Calculated properties

[DFT (r2SCAN)] Sc2HfCuAu2Zn3 in Amm2: elastic constant C11 = 126 GPa, elastic constant C12 = 109 GPa, elastic constant C13 = 106 GPa, elastic constant C22 = 162 GPa, elastic constant C23 = 95.9 GPa, elastic constant C33 = 158 GPa
[r2SCAN+U] Mn2HfGe4O12 in P4/nbm: energy above the convex hull = 0.0 meV per atom, density ρ = 5.64 g/cm3, heat of formation with spin-orbit effects included = -2.285 eV atom⁻¹
[DFT (r2SCAN)] Y-Zr-Ir compound YZr4Ir5 in P4/mmm: distance between the nearest zirconium and iridium atoms = 2.76 Å, distance between the nearest yttrium and iridium atoms = 3.10 Å
[r2SCAN+rVV10 shifted to the HSE06 gap] calcium cadmium selenide Ca3CdSe4 in P4/mmm: ordinary refractive index at 589 nm = 2.75, refractive index n in the crystallographic c direction at λ = 589 nm = 2.73
[DFT (r2SCAN)] Y-Sc-Zn-Sn compound YScZn2Sn2 in P63/mmc: reflectivity (450 nm) = 52 %, reflectivity (550 nm) = 53 %, reflectivity (633 nm) = 55 %, reflectivity (650 nm) = 57 %
[DFT (r2SCAN)] hafnium tin carbide Hf6SnC in R-3, Sn-119 Moessbauer spectrometry: isomer shift at Sn nuclei (CaSnO3 or SnO2 standard) = 1.48 mm/s, quadrupole splitting (QS) at the Sn site = -0.45 mm/s, electric field gradient Vzz at Sn = 5.48 ×10²¹ V/m², asymmetry parameter of the electric field gradient at Sn = 0.00
[DFT (r2SCAN)] Mg-Rh-Al-Sn compound Mg2Rh4AlSn in P4/mmm: ħω_p = 4.64 eV, root mean square (RMS) electron velocity on the Fermi surface = 7.62 ×10⁵ m/s, resistivity–mean free path product (ρλ) = 20.7 ×10⁻¹⁶ Ω m², lowest plasma frequency ωp = 4.54 eV, maximum plasma frequency = 4.70 eV, ρλ along the most favorable axis = 20.4 ×10⁻¹⁶ Ω m²
[r2SCAN+U] FeSe4O10 in Pnc2: cell volume per atom = 14.1 A^3/atom
[DFT (r2SCAN)] Sr-Ni-Zn compound SrNi3Zn9 in C2/m: real dielectric function ε1(633 nm) = -5.0, ε2 at 633 nm = 19
[r2SCAN+rVV10] Ba-Ni compound Ba3Ni in Cmcm: cell volume per atom = 43.1 A^3/atom
[DFT (r2SCAN)] BiCuSF2 in Cmcm: bandgap (r2SCAN, SOC not included) = 1.91 eV
[r2SCAN+rVV10] La-Ag-Bi compound La3Ag3Bi4 in I-43d: number of electrons in occupied 6s states per Bi atom = 1.7, centre of gravity of the occupied Bi 6s states with respect to the top of the valence band = -10.69 eV, number of electrons in occupied 6p states per Bi atom = 3.7, centre of gravity of the occupied Bi 6p states with respect to the top of the valence band = -2.04 eV
[DFT (r2SCAN)] barium osmium nitride Ba2OsN4 in P21/m: average volume of barium atoms by Bader partitioning = 25.8 Å³, average volume of osmium atoms by Bader partitioning = 13.1 Å³, average volume of nitrogen atoms by Bader partitioning = 18.7 Å³
[r2SCAN+U] Ac2NiMnO6 in C2/m: energy above the convex hull = 0.0 meV per atom, density ρ = 9.07 g/cm3, heat of formation with spin-orbit effects included = -2.839 eV atom⁻¹
[DFT (r2SCAN)] Ir-Au-Zn compound IrAu5Zn6 in C2/m: density of electronic states at εF = 0.27 per eV per atom
[DFT (r2SCAN)] Ta-Fe-Ga compound Ta4FeGa in P4/mcc: average volume of tantalum atoms by Bader partitioning = 16.7 Å³, average volume of iron atoms by Bader partitioning = 14.5 Å³, average volume of gallium atoms by Bader partitioning = 16.8 Å³
[DFT (r2SCAN)] Fe in Fd-3m: formation enthalpy = 0.13 eV atom⁻¹
[DFT (r2SCAN)] Ag-Al compound Ag13Al5 in Pm: number of electrons in occupied 4d states per Ag atom = 9.8, occupied Ag 4d band center relative to the Fermi level = -5.37 eV, number of electrons in occupied 3p states per Al atom = 2.6, occupied Al 3p band center relative to the Fermi level = -3.75 eV
[DFT (r2SCAN)] BiIn2WO8 in Cmmm: average volume of bismuth atoms by Bader partitioning = 15.5 Å³, average volume of indium atoms by Bader partitioning = 11.6 Å³, average volume of tungsten atoms by Bader partitioning = 8.8 Å³, average volume of oxygen atoms by Bader partitioning = 13.6 Å³
[DFT (r2SCAN)] lanthanum nickel phosphide LaNi5P2 in Immm: bulk elastic modulus = 154 GPa
[DFT (r2SCAN)] cesium osmium fluoride CsOsF6 in R-3: energy distance to the next-lowest conduction band with the same spin orientation = 0.01 eV, energy separation to the next valence band of the same spin = 0.00 eV
[DFT (r2SCAN)] Ba2PdZn6Al in R-3m: electric field gradient Vzz at Ba = -7.72 ×10²¹ V/m², asymmetry parameter of the electric field gradient at Ba = 0.00, Ba NQCC (absolute value) = 44.0 MHz, highest nuclear quadrupole resonance frequency of barium = 22.0 MHz, electric field gradient Vzz at Pd = 2.33 ×10²¹ V/m², asymmetry parameter of the electric field gradient at Pd = 0.00
[DFT (r2SCAN)] barium rhodium palladium antimonide BaRhPdSb2 in P4/nmm: cell volume per atom = 24.0 A^3/atom
[r2SCAN+rVV10] C16H16N2O3S in P-1: electron DOS effective mass = 10 m_e, electron effective density of states (Nc) at 300 K = 8.1e+20 cm⁻³, gap to the next-higher conduction band = 0.06 eV, mh* = 15 m_e, hole density-of-states effective mass = 9.3 m_e, VB effective density of states at 300 K = 7.1e+20 cm⁻³
[hybrid DFT (HSE06)] Tl2US2F2 in C2/m: calculated minimum direct band gap = 1.72 eV
[r2SCAN+U] calcium magnesium manganese oxide CaMg30MnO32 in P4/mmm: ratio of bulk to shear moduli (K/G) = 1.28, compressional wave velocity = 9.58 km s⁻¹, vt = 5.92 km s⁻¹, average speed of sound = 6.53 km s⁻¹, characteristic Debye temperature Θ = 918 K, minimum lattice thermal conductivity = 2.7 W/mK
[DFT (r2SCAN)] Ti-Sn compound TiSn in Pnma: average volume of titanium atoms by Bader partitioning = 12.8 Å³, average volume of tin atoms by Bader partitioning = 27.5 Å³
[DFT (r2SCAN)] Sr-Pd-Al compound Sr2Pd3Al5 in Ibam: average volume of strontium atoms by Bader partitioning = 18.4 Å³, average volume of palladium atoms by Bader partitioning = 30.7 Å³, average volume of aluminum atoms by Bader partitioning = 14.7 Å³
[DFT (r2SCAN)] VRhIrPt in Pmmm: ħω_p = 5.72 eV, root mean square (RMS) electron velocity on the Fermi surface = 4.85 ×10⁵ m/s, resistivity–mean free path product (ρλ) = 7.94 ×10⁻¹⁶ Ω m², lowest plasma frequency ωp = 5.68 eV, maximum plasma frequency = 5.79 eV, ρλ along the most favorable axis = 7.84 ×10⁻¹⁶ Ω m²
[r2SCAN+rVV10] C15H13KN2OS2 in P-1: modulus of rigidity (G) = 4.5 GPa, elastic modulus (E) = 12.2 GPa, Poisson coefficient = 0.34, density ρ = 1.54 g/cm3, B = 11.7 GPa, Ranganathan–Ostoja-Starzewski anisotropy index = 9.5
[r2SCAN+U shifted to the HSE06 gap] Mn3ClF5 in Cmmm: refractive index extrapolated to infinite wavelength = 1.60, electronic dielectric constant = 2.56, n(589 nm) = 1.62, long-wavelength refractive-index anisotropy = 0.071, Δn at 589 nm = 0.076, Abbe number = 52
[r2SCAN+rVV10] BaAg2SnTe3Se in P1: electron effective mass me* at 16° from c = 0.25 m_e, electron effective mass along an axis tilted 17 degrees from [1−10] = 0.39 m_e, electron effective mass along an axis tilted 11 degrees from [111] = 0.49 m_e